| Crystal | Space group | Case | Functional | Remark | Result |
|---|---|---|---|---|---|
| CoCp2 adsorbed on fluorinated anatase TiO2(101), with 5.2 terminal F and 5.2 bridging F per nm² | - | coverage 0.86 per nm², intact | RPBE-D3//r2SCAN+rVV10 | not checked against measurements; a self-trapped state could be lower; the gap nearly closes, so it's sensitive to the cell and method | adsorption energy (negative if bound) -2.54 eV |
| a shorted capacitor of wurtzite Al0.86B0.14N (0001) between Ir(111) electrodes | - | 8 cation planes thick, ordered alloy with zigzag chains of the rarer cation, fcc Ir strained to fit the film, abrupt single-domain model | r2SCAN+rVV10 | not checked against measurements | out-of-plane polarization in the film's middle as a share of the bulk's 99 % |
| gaseous FeOBr2 | - | name: dibromooxoiron | G0W0@ωB97X-D3(BJ)//ωB97X-D3(BJ) | not checked against measurements | binding energy of occupied level 7 (counted from the highest, with levels of like energy grouped) 11.5 eV; binding energy of occupied level 8 (counted from the highest, with levels of like energy grouped) 11.6 eV; binding energy of occupied level 9 (counted from the highest, with levels of like energy grouped) 11.6 eV; binding energy of occupied level 10 (counted from the highest, with levels of like energy grouped) 12.3 eV; binding energy of occupied level 11 (counted from the highest, with levels of like energy grouped) 12.6 eV; binding energy of occupied level 12 (counted from the highest, with levels of like energy grouped) 13.0 eV |
| Al on Ga's site near the interface of amorphous HfO2 on amorphous InGa3Zn2O8 | - | 0.6 Å into the amorphous InGa3Zn2O8 from interface 2, at a site bonded to 4 O | TASK | one site in one model; shallow levels aren't counted | stable charge across the gap of amorphous InGa3Zn2O8 0.00 e |
| clean Pd(111) | - | ordered monolayer of the thiol C10H5F17S (R-SH → RS* + ½ H2, R = 1H,1H,2H,2H-perfluorodecyl), 3.05 molecules per nm², 1 per cell | optB88-vdW on rev-vdW-DF2 geometries | not checked against measurements; r2SCAN+rVV10's magnetism here may be an artefact | reaction energy per molecule (from the uncoated surface and the gas, negative if favourable) -2.62 eV |
| Ti_Cu substitutional defect at the coincidence interface of θ-CuAl₂(001) terminated by Al and two graphene layers | - | one solute atom per 1.08 nm², matched at 3:20 surface cells, rotated by 15°, graphene strained by 3.5% and -0.4% | RPBE+D4 | the same calculation in r2SCAN missed its lab check; an idealized interface, with no sites tried inside the graphene; may depend strongly on the coverage; its dispersion energy is unsure; its electronic state is unsure | Rice-Wang change in the work of separation per solute atom (negative if embrittling) (solute on the CuAl2 fracture surface) -0.05 eV |
| amorphous Al₂O₃/amorphous SiO₂ heterostructure | - | O atom (bonded to 3 Al at 1.83 to 1.87 Å; 2.4 Å from the defect's centre; 4.7 Å into the amorphous Al2O3 from the interface) at an O vacancy (charge +2; 3.7 Å into the amorphous Al2O3 from the interface) in a stack | r2SCAN ΔSCF on HSE06 geometries | atoms' shifts narrowly missed their lab check; one small model of the interface; includes a wider rearrangement of the stack | core-level O 1s binding-energy shift (relative to the same atom without the defect) 1.04 eV |
| hydroxylated rutile-SnO₂(110) carrying 4.7 terminal OH nm⁻² and 4.7 bridging OH nm⁻² | - | reaction O-SnBr3* + H2O → O-SnBr2(OH)* + HBr (co-reactant's ligand exchange; following O-H* + SnBr4 → O-SnBr3* + HBr; the grafted Sn is bonded to one O and one OH of the surface), 1.29 nm² cell | r2SCAN+rVV10 | this method missed its lab check on barriers; sensitive to the slab's thickness | activation barrier (from the adsorbed state) 0.90 eV; transition-state energy (relative to the separated reactants) 0.19 eV; reverse barrier (from the adsorbed products) 0.04 eV; overall barrier (largest rise from any state to a later one, desorption included) 1.17 eV |
| rock-salt AlN co-doped with 12.5 at.% Li and 12.5 at.% P (cation basis) | - | stress-free, one quasi-random Al36Li6P6N48 cell | r2SCAN+rVV10 | - | mean Bader charge of Al 2.54 e; mean Bader charge of P 3.19 e; mean Bader charge of Li 0.87 e; mean Bader charge of N -2.41 e |
| aqueous etching of the B–O linkage of the cluster B(OH)F-OSi(OH)₃, modelling borosilicate glass, by OH⁻ and N(CH₃)₄⁺ | - | 3 further explicit waters, etchant at 1 mol/L, its parts already together, associative path | LC-ωPBE-D3(BJ)/SMD//B3LYP-D4 | this method missed its lab check | Gibbs energy of the reactant complex relative to the separated reactants (25 °C) -29.0 kJ/mol; Gibbs energy of the first transition state relative to the separated reactants (B-O forms and H transfer, 25 °C) -7.6 kJ/mol; Gibbs energy of the intermediate relative to the separated reactants (adduct, 25 °C) -71.0 kJ/mol; Gibbs energy of the second transition state relative to the separated reactants (B-O breaks, 25 °C) -8.3 kJ/mol; Gibbs energy of the product complex relative to the separated reactants (25 °C) -38.0 kJ/mol |
| CF₂/GaN(101̄0)-(NH₂,H) with one NH₂ on every top Ga and one H on every top N | - | coverage 1.01 per nm², intact | r2SCAN+rVV10 | at best metastable, as a reacted form is lower in r2SCAN+rVV10 | shortest bond from adsorbate C to surface N 1.50 Å; shortest hydrogen bond (N-H···F, from the surface's H to the acceptor) 1.89 Å; largest change in C-F bond length on adsorption 0.129 Å |
| clean Rh(111) | - | N atom (bonded to 2 C and Hf, and to Rh of the surface; one of 2 alike) of intact adsorbed HfCp(NMe2)3, coverage 1.01 per nm² | r2SCAN ΔSCF on r2SCAN+rVV10 geometries | its lab check passed, but had no case like this; partly dissociated, with a bond stretched by over 18% | core-level N 1s binding energy (from the Fermi level, calibrated to one measured line) 398.64 eV |
| Ge on Si's site near the interface of SiO2 on Si0.75Ge0.25(001) strained to Si | - | 3.0 Å into the amorphous SiO2 from interface 1, at a site bonded to 4 O | HSE06 hybrid DFT | one site in one model | net spin moment (charge state 0) 0.00 μB; length of the Ge atom's shortest bond, to O (charge state 0) 1.719 Å; intrinsic atomic orbital (IAO) charge of the Ge atom (charge state 0) 1.71 e |
| TiSi2 | Cmcm | In migration by the vacancy mechanism, on Si's site, paired with a vacancy of Si, axes a < c < b | r2SCAN meta-GGA | not checked against measurements; activation energies built on it missed their lab check | migration barrier (along [100]) 0.81 eV; upper bound on the migration barrier (within the (010) plane) 0.84 eV; upper bound on the migration barrier (in all three dimensions) 2.27 eV; top of the highest hop in which the guest moves (above the lowest guest-vacancy pair) 0.30 eV |
| β-Si3N4(0001) with 6.0 F and 6.0 NH per nm² | - | etch step (*N)2(*NH)SiF + HF(g) + HF(g) → (*N)(*NH)SiF2 + *NH + HF(g) (HF breaking the Si-N back bond (to *N), with a second HF as the proton's relay), 1.50 nm² cell | HSE06-D3(BJ)//r2SCAN+rVV10 with a ωB97M-V cluster correction | not checked against measurements | co-adsorption energy of both molecules before reaction (negative if bound) -0.61 eV |
| hydroxylated α-Al2O3(0001), with 15.3 bridging OH per nm² | - | reaction O-H* + Sn(OMe)4 → O-Sn(OMe)3* + MeOH (first ligand exchange), 1.37 nm² cell | RPBE//r2SCAN+rVV10 | r2SCAN+rVV10 missed its lab check on barriers | activation barrier (from the adsorbed state) 0.33 eV; transition-state energy (relative to the separated reactants) 0.30 eV; reverse barrier (from the adsorbed products) 0.21 eV |